Compound; Theory; Remark; Bond cleavage energy at 0 K [eV]
Br atom loss from gaseous MoCl2Br3 to form MoCl2Br2; PBE0-D3(BJ)//ωB97X-D3(BJ); not checked against measurements; 1.26
O atom loss from gaseous WO2(NH2)2 to form WO(NH2)2; r²SCAN-D4//ωB97X-D3(BJ); not checked against measurements; 7.51
SiCl3(NH3)(g) dissociating to SiCl3(g) and NH3(g); PBE0-D3(BJ)//ωB97X-D3(BJ); not checked against measurements; 0.36
gas-phase dissociation AlMe(NEtMe) → AlMe + NEtMe; r²SCAN-D4//ωB97X-D3(BJ); not checked against measurements; 2.46